HSE06 run on wurtzite ZnO (P63mc), Ag on Zn's site next to Na on Zn's site, in its lowest form at each charge (remark: not checked against measurements) finished: change in formation energy at a hydrostatic volume change of -1.5% (charge -1, Fermi level at the valence band top) = 149 meV, change in formation energy at a hydrostatic volume change of +1.5% (charge -1, Fermi level at the valence band top) = -155 meV, change in formation energy at -2% biaxial strain in the (001) plane (charge -1, Fermi level at the valence band top) = 154 meV, change in formation energy at -1% strain under uniaxial stress along [100] in the most favourable orientation (charge -1, Fermi level at the valence band top) = 7 meV, change in formation energy at +1% strain under uniaxial stress along [100] in the most favourable orientation (charge -1, Fermi level at the valence band top) = -60 meV
HSE06 run on wurtzite GaN (P63mc), Ca on Ga's site next to Mg on Ga's site, in its lowest form at each charge (remark: the pair may not be bound; not checked against measurements) finished: change in formation energy at a hydrostatic volume change of -1.5% (charge -2, Fermi level at the valence band top) = 277 meV, change in formation energy at a hydrostatic volume change of +1.5% (charge -2, Fermi level at the valence band top) = -275 meV, change in formation energy at -2% biaxial strain in the (001) plane (charge -2, Fermi level at the valence band top) = 520 meV, change in formation energy at +2% biaxial strain in the (001) plane (charge -2, Fermi level at the valence band top) = -871 meV, change in formation energy at -1% strain under uniaxial stress along [100] in the most favourable orientation (charge -2, Fermi level at the valence band top) = 16 meV, change in formation energy at +1% strain under uniaxial stress along [100] in the most favourable orientation (charge -2, Fermi level at the valence band top) = -174 meV
HSE06 run on monoclinic HfO2 (P21/c), Si on Hf's site next to Ta on Hf's site, in its lowest form at each charge (remark: the supercell may bias an open shell's anisotropy; not checked against measurements) finished: change in formation energy at a hydrostatic volume change of -1.5% (charge 0) = -17 meV, change in formation energy at a hydrostatic volume change of +1.5% (charge 0) = 13 meV, change in formation energy at -2% biaxial strain in the (001) plane (charge 0) = -260 meV, change in formation energy at -1% strain under uniaxial stress along [100] (charge 0) = 16 meV, change in formation energy at +1% strain under uniaxial stress along [100] (charge 0) = -21 meV
HSE06 run on sinoite (Si₂N₂O), (N_O–Hᵢ) defect complex, lowest-energy configuration for each charge state (remark: the supercell may bias an open shell's anisotropy; not checked against measurements) finished: change in formation energy at a hydrostatic volume change of -1.5% (charge +1, Fermi level at the valence band top) = -16 meV, change in formation energy at a hydrostatic volume change of +1.5% (charge +1, Fermi level at the valence band top) = 2 meV, change in formation energy at -2% biaxial strain in the (001) plane (charge +1, Fermi level at the valence band top) = -91 meV, change in formation energy at -1% strain under uniaxial stress along [100] (charge +1, Fermi level at the valence band top) = -14 meV
HSE06 run on zinc-blende GaP (#216), Ni_Ga, lowest-energy configuration for each charge state (remark: not checked against measurements) finished: change in formation energy at a hydrostatic volume change of -1.5% (charge -1, Fermi level at the valence band top) = -35 meV, change in formation energy at a hydrostatic volume change of +1.5% (charge -1, Fermi level at the valence band top) = 31 meV, change in formation energy at -2% biaxial strain in the (001) plane in the most favourable orientation (charge -1, Fermi level at the valence band top) = -172 meV, change in formation energy at +2% biaxial strain in the (001) plane in the most favourable orientation (charge -1, Fermi level at the valence band top) = -140 meV, change in formation energy at -1% strain under uniaxial stress along [110] in the most favourable orientation (charge -1, Fermi level at the valence band top) = -89 meV, change in formation energy at +1% strain under uniaxial stress along [110] in the most favourable orientation (charge -1, Fermi level at the valence band top) = -57 meV
HSE06 run on zinc-blende GaAs, (Cu_Ga–Si_As) defect complex, lowest-energy configuration for each charge state (remark: the pair may not be bound) finished: change in formation energy at a hydrostatic volume change of -1.5% (charge -2, Fermi level at the valence band top) = -31 meV, change in formation energy at a hydrostatic volume change of +1.5% (charge -2, Fermi level at the valence band top) = 26 meV, change in formation energy at -2% biaxial strain in the (001) plane in the most favourable orientation (charge -2, Fermi level at the valence band top) = -240 meV, change in formation energy at +2% biaxial strain in the (001) plane in the most favourable orientation (charge -2, Fermi level at the valence band top) = -262 meV, change in formation energy at -1% strain under uniaxial stress along [110] in the most favourable orientation (charge -2, Fermi level at the valence band top) = -159 meV, change in formation energy at +1% strain under uniaxial stress along [110] in the most favourable orientation (charge -2, Fermi level at the valence band top) = -81 meV
HSE06 run on c-BN, (C_B–Mg_B) defect complex, lowest-energy configuration for each charge state (remark: not checked against measurements) finished: change in formation energy at a hydrostatic volume change of -1.5% (charge +1, Fermi level at the valence band top) = 323 meV, change in formation energy at a hydrostatic volume change of +1.5% (charge +1, Fermi level at the valence band top) = -316 meV, change in formation energy at -2% biaxial strain in the (001) plane in the most favourable orientation (charge +1, Fermi level at the valence band top) = 695 meV, change in formation energy at -1% strain under uniaxial stress along [110] in the most favourable orientation (charge +1, Fermi level at the valence band top) = 189 meV, change in formation energy at +1% strain under uniaxial stress along [110] in the most favourable orientation (charge +1, Fermi level at the valence band top) = -155 meV
HSE06 run on periclase (MgO), Re_Mg, lowest-energy configuration for each charge state (remark: the supercell may bias an open shell's anisotropy; not checked against measurements) finished: change in formation energy at a hydrostatic volume change of -1.5% (charge +1, Fermi level at the valence band top) = 58 meV, change in formation energy at a hydrostatic volume change of +1.5% (charge +1, Fermi level at the valence band top) = -53 meV, change in formation energy at -2% biaxial strain in the (001) plane in the most favourable orientation (charge +1, Fermi level at the valence band top) = 159 meV, change in formation energy at +2% biaxial strain in the (001) plane in the most favourable orientation (charge +1, Fermi level at the valence band top) = -86 meV, change in formation energy at -1% strain under uniaxial stress along [110] in the most favourable orientation (charge +1, Fermi level at the valence band top) = 52 meV, change in formation energy at +1% strain under uniaxial stress along [110] in the most favourable orientation (charge +1, Fermi level at the valence band top) = 11 meV
RPBE run on Co (#225), Ga_Co (remark: this method missed its lab check) finished: change in formation energy at a hydrostatic volume change of -1.5% = 46 meV, change in formation energy at a hydrostatic volume change of +1.5% = -45 meV, change in formation energy at -2% biaxial strain in the (111) plane = 87 meV, change in formation energy at +2% biaxial strain in the (111) plane = -86 meV, change in formation energy at -1% strain under uniaxial stress along [100] = 8 meV, change in formation energy at +1% strain under uniaxial stress along [100] = -9 meV
HSE06 run on baddeleyite (ZrO₂), (Ga_Zr–Ge_Zr) defect complex, lowest-energy configuration for each charge state (remark: not checked against measurements) finished: change in formation energy at a hydrostatic volume change of -1.5% (charge -1, Fermi level at the valence band top) = -78 meV, change in formation energy at a hydrostatic volume change of +1.5% (charge -1, Fermi level at the valence band top) = 88 meV, change in formation energy at -2% biaxial strain in the (001) plane (charge -1, Fermi level at the valence band top) = -543 meV, change in formation energy at +2% biaxial strain in the (001) plane (charge -1, Fermi level at the valence band top) = 340 meV, change in formation energy at -1% strain under uniaxial stress along [100] (charge -1, Fermi level at the valence band top) = -17 meV, change in formation energy at +1% strain under uniaxial stress along [100] (charge -1, Fermi level at the valence band top) = 23 meV
HSE06 run on beta-Ga₂O₃, (N_O–Zn_Ga) defect complex, lowest-energy configuration for each charge state (remark: the pair may not be bound; the supercell may bias an open shell's anisotropy; not checked against measurements) finished: change in formation energy at a hydrostatic volume change of -1.5% (charge -1, Fermi level at the valence band top) = 103 meV, change in formation energy at a hydrostatic volume change of +1.5% (charge -1, Fermi level at the valence band top) = -104 meV, change in formation energy at -2% biaxial strain in the (001) plane (charge -1, Fermi level at the valence band top) = 243 meV, change in formation energy at +2% biaxial strain in the (001) plane (charge -1, Fermi level at the valence band top) = -382 meV, change in formation energy at -1% strain under uniaxial stress along [100] (charge -1, Fermi level at the valence band top) = 28 meV, change in formation energy at +1% strain under uniaxial stress along [100] (charge -1, Fermi level at the valence band top) = -31 meV
HSE06 run on tetragonal rutile SnO₂, Ni_Sn, lowest-energy configuration for each charge state (remark: the spin is unsure; the supercell may bias an open shell's anisotropy; not checked against measurements) finished: change in formation energy at a hydrostatic volume change of -1.5% (charge -1, Fermi level at the valence band top) = -90 meV, change in formation energy at a hydrostatic volume change of +1.5% (charge -1, Fermi level at the valence band top) = 81 meV, change in formation energy at -2% biaxial strain in the (001) plane (charge -1, Fermi level at the valence band top) = -137 meV, change in formation energy at +2% biaxial strain in the (001) plane (charge -1, Fermi level at the valence band top) = 92 meV, change in formation energy at -1% strain under uniaxial stress along [100] (charge -1, Fermi level at the valence band top) = -10 meV, change in formation energy at +1% strain under uniaxial stress along [100] (charge -1, Fermi level at the valence band top) = 14 meV
HSE06 run on quartz (SiO₂) (#154), (Ga_Si–Naᵢ) defect complex, lowest-energy configuration for each charge state (remark: not checked against measurements) finished: change in formation energy at a hydrostatic volume change of -1.5% (charge 0) = 83 meV, change in formation energy at a hydrostatic volume change of +1.5% (charge 0) = -76 meV, change in formation energy at -2% biaxial strain in the (001) plane (charge 0) = 268 meV, change in formation energy at +2% biaxial strain in the (001) plane (charge 0) = -231 meV, change in formation energy at -1% strain under uniaxial stress along [100] in the most favourable orientation (charge 0) = 44 meV, change in formation energy at +1% strain under uniaxial stress along [100] in the most favourable orientation (charge 0) = -89 meV
PBEsol run on B1 TiC, Be_Ti (remark: not checked against measurements) finished: change in formation energy at a hydrostatic volume change of -1.5% = -44 meV, change in formation energy at a hydrostatic volume change of +1.5% = 34 meV, change in formation energy at +2% biaxial strain in the (001) plane = 5 meV, change in formation energy at -1% strain under uniaxial stress along [100] = -29 meV, change in formation energy at +1% strain under uniaxial stress along [100] = 6 meV
HSE06 run on diamond cubic Si (Fd-3m), Ga on Si's site next to Se on Si's site, in its lowest form at each charge finished: change in formation energy at a hydrostatic volume change of -1.5% (charge 0) = 66 meV, change in formation energy at a hydrostatic volume change of +1.5% (charge 0) = -68 meV, change in formation energy at -2% biaxial strain in the (001) plane in the most favourable orientation (charge 0) = 70 meV, change in formation energy at +2% biaxial strain in the (001) plane in the most favourable orientation (charge 0) = -160 meV, change in formation energy at -1% strain under uniaxial stress along [110] in the most favourable orientation (charge 0) = 9 meV, change in formation energy at +1% strain under uniaxial stress along [110] in the most favourable orientation (charge 0) = -51 meV